Calculated properties

TM gives monoclinic BaEu2Cu6Al3 (space group C2/m, no. 12) a magnetic moment of 1.2 μB/atom.

r2SCAN meta-GGA gives Mn4PAs3 (space group Pm) (+1.2% uniaxial strain along [001]) a magnetic moment of 1.0 μB/atom.

r2SCAN meta-GGA predicts that Hf5TaVC3 (space group P3m1) has a magnetic moment of 0.2 μB/atom.

N12 gives monoclinic Cs4TiVF10 (space group C2/m, no. 12) a magnetic moment of 0.2 μB/atom.

DFT (PBEsol) predicts that FeCo2B (space group Pnma) (-1.2% biaxial strain in the (010) plane) has a magnetic moment of 1.1 μB/atom.

DFT (PBEsol) predicts that orthorhombic VAsSiO (space group Pmma, no. 51) has a magnetic moment of 0.3 μB/atom.

rev-vdW-DF2 gives monoclinic CrPd2O6 (space group C2/m, no. 12) (ferromagnetic (010) sheets with alternating magnetization) a magnetic moment of 0.0 μB/atom.

r2SCAN meta-GGA gives monoclinic Mn3AsCl2Br (space group Pm, no. 6) a magnetic moment of 2.1 μB/atom.

MS0 gives trigonal Co2O (space group P-31m, no. 162) a magnetic moment of 1.5 μB/atom.

DFT-LDA gives cubic MoTlCl6 (space group Fm-3m, no. 225) a magnetic moment of 0.1 μB/atom.

DFT-LDA gives trigonal MnCo4Pd (space group P3m1, no. 156) a magnetic moment of 0.9 μB/atom.

HSE06 hybrid DFT gives tetragonal Gd2Ag2In (space group P4/mbm, no. 127) (lattice parameters set to Gd2Ni2In values) a magnetic moment of 3.0 μB/atom.

HSE06 hybrid DFT predicts that tetragonal RaFe2Bi2 (space group I4/mmm, no. 139) has a magnetic moment of 1.2 μB/atom.

DFT (PBEsol) predicts that monoclinic ZrVO4 (space group P2/c, no. 13) (ferromagnetic (001) sheets with alternating magnetization) has a magnetic moment of 0.0 μB/atom.

DFT-LDA predicts that URh2Ge2 (space group P4/nmm) (remark: not the ground state) has a magnetic moment of 0.3 μB/atom.

DFT (PBEsol) predicts that monoclinic CuWO3F2 (space group P2_1/m, no. 11) (at a pressure of 8 GPa) has a magnetic moment of 0.1 μB/atom.

DFT (PBEsol) predicts that CrNi6Sn (space group P4/mmm) (+2% uniaxial strain along [001]) has a magnetic moment of 0.2 μB/atom.

r2SCAN meta-GGA predicts that Na2IrF6 (space group P-31m) has a magnetic moment of 0.1 μB/atom.

MVS predicts that tetragonal Sc2MnAgC (space group P4/mmm, no. 123) has a magnetic moment of 0.0 μB/atom.

HSE06 hybrid DFT predicts that CaFe2Si2 (space group I4/mmm) (-3% uniaxial strain along [001]) has a magnetic moment of 1.1 μB/atom.

HSE06 hybrid DFT predicts that tetragonal CrIr2Ni9 (space group P4/mmm, no. 123) has a magnetic moment of 1.2 μB/atom.

HSE06 hybrid DFT predicts that tetragonal Sr2Cr3As2O2 (space group I4/mmm, no. 139) (FM spin arrangement) has a magnetic moment of 1.1 μB/atom.

OFR2 gives rhombohedral Y3TiCo8 (space group R3m, no. 160) (at a pressure of 5 GPa) (remark: doubtful) a magnetic moment of 0.6 μB/atom.

HISS gives triclinic CrPtF6 (space group P-1, no. 2) (ferromagnetic (010) sheets with alternating magnetization) a magnetic moment of 0.0 μB/atom.

WC gives rhombohedral CuSiF6 (space group R-3, no. 148) a magnetic moment of 0.1 μB/atom.

r2SCAN meta-GGA gives monoclinic Mn3TeO8 (space group P2, no. 3) a magnetic moment of 0.9 μB/atom.

LAK gives CoPd5 (space group Cmmm) a magnetic moment of 0.6 μB/atom.

rev-vdW-DF2 gives orthorhombic CrSCl (space group Pmmn, no. 59) ((001) plane strained biaxially by -0.5%) a magnetic moment of 1.0 μB/atom.

DFT (PBEsol) predicts that tetragonal Fe4Co3 (space group I4/mmm, no. 139) (at a pressure of 16 GPa) has a magnetic moment of 2.2 μB/atom.

r2SCAN meta-GGA predicts that tetragonal HfCrIr6 (space group P4/mmm, no. 123) has a magnetic moment of 0.1 μB/atom.

SCAN+rVV10 gives tetragonal FeRhCu (space group P4/nmm, no. 129) a magnetic moment of 1.0 μB/atom.

PBEsol+SOC gives tetragonal IrCo8 (space group I4/mmm, no. 139) (at a pressure of 16 GPa) a magnetic moment of 1.3 μB/atom.